First-principles data

Formula & Symmetry & Theory & Bulk elastic modulus [GPa] \\
\hline
AgCuAlInTe$_4$ & #82 & SOGGA & 53 \\